Calculated properties

When the gas-phase reaction SiFI3 + HI → SiI4 + HF is calculated with ωB97M-V//ωB97X-D3(BJ), the reaction enthalpy at 298 K is 62.8 kJ/mol, the Gibbs energy of reaction at 100 °C and 1 bar is 70.6 kJ/mol, the Gibbs energy of reaction at 200 °C and 1 bar is 73.3 kJ/mol, the Gibbs energy of reaction at 300 °C and 1 bar is 76.0 kJ/mol and the Gibbs energy of reaction at 400 °C and 1 bar is 78.8 kJ/mol.
When the gas-phase protolysis SiH(N(CH3)2)3 + HCOOH → Si(N(CH3)2)3(OCHO) + H2 is calculated with r2SCAN-D4//ωB97X-D3(BJ), the reaction enthalpy at 298 K is -110.4 kJ/mol.
We ran ωB97M-V//ωB97X-D3(BJ) (ωB97X-V for some structures) on the gas-phase protolysis Ru(Me-amd)2(CO)2 + (CH3)3CNH2 → Ru((CH3)3CNH)(Me-amd)(CO)2 + HMe-amd (HMe-amd: N,N'-dimethylacetamidine, Me-amd: N,N'-dimethylacetamidinate) (remark: this method missed its lab check on transition metals' reaction enthalpies) and found that its reaction enthalpy at 298 K is 112.8 kJ/mol, its Gibbs energy of reaction at 100 °C and 1 bar is 106.3 kJ/mol, its Gibbs energy of reaction at 200 °C and 1 bar is 103.8 kJ/mol, its Gibbs energy of reaction at 300 °C and 1 bar is 101.1 kJ/mol and its Gibbs energy of reaction at 400 °C and 1 bar is 98.3 kJ/mol.
We ran PBE0-D3(BJ)//ωB97X-D3(BJ) on the gas-phase oxidative addition RhCp(CO) + GeH4 → RhH(GeH3)Cp(CO) (remark: the same calculation in ωB97M-V missed its lab check on transition metals' reaction enthalpies) and found that its reaction enthalpy at 298 K is -209.9 kJ/mol.
We ran ωB97M-V//ωB97X-D3(BJ) (ωB97X-V for some structures) on the gas-phase reaction Mo(CH3O)2F4 + CH3OH → Mo(CH3O)3F3 + HF (remark: this method missed its lab check on transition metals' reaction enthalpies) and found that its reaction enthalpy at 298 K is 3.1 kJ/mol, its Gibbs energy of reaction at 100 °C and 1 bar is 11.5 kJ/mol, its Gibbs energy of reaction at 200 °C and 1 bar is 14.6 kJ/mol, its Gibbs energy of reaction at 300 °C and 1 bar is 17.8 kJ/mol and its Gibbs energy of reaction at 400 °C and 1 bar is 21.0 kJ/mol.
We ran ωB97M-V//ωB97X-D3(BJ) on gas-phase abstraction from SiH2I2 by CF3 to form SiHI2 and CHF3 and found that its reaction enthalpy at 298 K is -78.4 kJ/mol, its Gibbs energy of reaction at 100 °C and 1 bar is -79.9 kJ/mol, its Gibbs energy of reaction at 200 °C and 1 bar is -80.2 kJ/mol, its Gibbs energy of reaction at 300 °C and 1 bar is -80.3 kJ/mol and its Gibbs energy of reaction at 400 °C and 1 bar is -80.4 kJ/mol.
When the vapor-phase reaction CpMo(CO)2(allyl) + GeH4 ⟶ CpMo(CO)2H + GeH3CH2CHCH2 is calculated with ωB97M-V//ωB97X-D3(BJ) (remark: not checked against measurements), the reaction enthalpy at 298 K is 156.5 kJ/mol, the Gibbs energy of reaction at 100 °C and 1 bar is 131.7 kJ/mol, the Gibbs energy of reaction at 200 °C and 1 bar is 125.2 kJ/mol, the Gibbs energy of reaction at 300 °C and 1 bar is 118.6 kJ/mol and the Gibbs energy of reaction at 400 °C and 1 bar is 112.0 kJ/mol.
We ran PW6B95-D3(BJ)//ωB97X-D3(BJ) on the gas-phase protolysis Ti(N(CH3)2)3Cp + HCl → Ti(N(CH3)2)3Cl + CpH (remark: the same calculation in ωB97M-V missed its lab check on transition metals' reaction enthalpies) and found that its reaction enthalpy at 298 K is -45.0 kJ/mol.